{"formula": "C15 GdCo2", "xc": "r2SCAN", "volume expansion per absorbed hydrogen atom [Å3]": 3.0}